{"formula": "bcc W Σ5 (310)[001] symmetrical tilt grain boundary containing P", "case": "interstitial, 1.26 solute atoms per nm²", "xc": "PBEsol + spin-orbit coupling + Landauer transport", "remark": "the same calculation in r2SCAN missed its lab check on pure metals' clean boundaries; may not be converged", "RA_doped − RA_clean [fΩ m²]": 0.040, "resistance-area product [fΩ m²]": 1.28, "mean probability of electron backscattering at the interface [%]": 50.7, "specific Landauer conductance (per unit area) [×10¹⁵ S/m²]": 0.3976}
{"formula": "metal-ferroelectric-metal stack of (001)-oriented P4mm KNbO3 and Rh(001) electrodes at zero bias", "case": "16 cation planes thick, ending in NbO2 below and KO above, fcc Rh strained to fit the film, abrupt single-domain model, polarized toward the top interface, planes counted from the interface that the polarization points away from", "xc": "r2SCAN+rVV10", "remark": "not checked against measurements", "out-of-plane polar displacement of cations relative to anions in cation layer 1 [Å]": 0.05, "out-of-plane polar displacement of cations relative to anions in cation layer 2 [Å]": 0.14, "out-of-plane polar displacement of cations relative to anions in cation layer 3 [Å]": 0.15, "out-of-plane polar displacement of cations relative to anions in cation layer 4 [Å]": 0.11, "out-of-plane polar displacement of cations relative to anions in cation layer 5 [Å]": 0.15, "out-of-plane polar displacement of cations relative to anions in cation layer 6 [Å]": 0.10}
{"formula": "ZrN(100), starting from the clean surface, with 1.2 N per nm² each exchanged for 3 F", "case": "reaction N(surface) + 3/2 F2(g) → 3 F(surface) + 1/2 N2(g), 0.84 nm² cell", "xc": "RPBE//r2SCAN+rVV10", "remark": "not checked against measurements", "mean reaction energy between zero coverage and this coverage [eV]": -11.03}
{"formula": "Ge_Ga substitutional defect near the Si3N4/GaN interface, polar-face model", "case": "3.2 Å into the GaN from interface 1, the Ga face, (0001), of GaN against Si3N4", "xc": "TASK", "remark": "one site in one model; the same calculation in HSE06 missed its lab check", "E(+1/-1) − EV, with EV of GaN [eV]": 3.05}
{"formula": "polar orthorhombic (Pca21) Hf0.5Zr0.5O2 with Eu on 6.25% of the cation sites and compensating vacancies on 1.56% of the O sites", "case": "stress-free, one quasi-random Hf15Zr15Eu2O63 cell, uniform polarization reversal through the tetragonal structure", "xc": "r2SCAN+rVV10", "remark": "the tetragonal structure is distorted", "mean anion displacement between the two polarization states, relative to the cations [Å]": 0.534, "average dynamical charge per anion along the switching path [e]": -1.96}
{"formula": "zinc-blende gallium arsenide", "sg": "F-43m, #216", "case": "Ga_As–V_As, net spin 1 μB at charge 0 and 0 μB at charge -1, in a metastable form at charge -1", "xc": "HSE06 + one-dimensional multiphonon theory", "remark": "other routes probably dominate; such values missed their lab check badly, and real capture can be far faster", "direct NMP electron capture cross section, 300 K, charge state 0 [cm²]": 1.3e-21, "direct NMP electron capture cross section, 150 K, charge state 0 [cm²]": 2.4e-24, "direct NMP electron capture cross section, 450 K, charge state 0 [cm²]": 2.8e-20, "electron capture coefficient Cn at 300 K by direct multiphonon capture, initial charge state 0 [cm³/s]": 5.9e-14, "local Arrhenius activation energy of the electron-capture cross-section σn at about 300 K, trap charge 0 before capture [eV]": 0.22}
{"formula": "ordered Hf0.5Zr0.5O2", "sg": "Pc, #7", "case": "Al_Zr–Y_Hf, polar orthorhombic phase, Hf and Zr in alternate (001) planes, charge -1, spin 1/2, about C1 symmetry, nucleus: Zr with 7 O at 2.03 to 2.31 Å, 4.67 Å from the atom with the most spin", "xc": "r2SCAN on HSE06 geometries", "remark": "this charge is never the stable one; the isotropic part lacks core polarization; in a test radical the isotropic part was over 25% off the all-electron value", "⁹¹Zr dipolar hyperfine term T (A∥ = a_iso + 2T) [MHz]": -0.96}
{"formula": "Ta5N6", "sg": "P63/mcm, #193", "case": "ruthenium diffusing interstitially", "xc": "r²SCAN", "Bader charge on Ru in the most stable configuration [e]": 0.83, "local magnetic moment on Ru in the most stable configuration [μB]": 0, "relaxation volume in the lowest-energy state [Å3]": 6.6, "closest Ru-N contact in the lowest-energy structure [Å]": 2.11}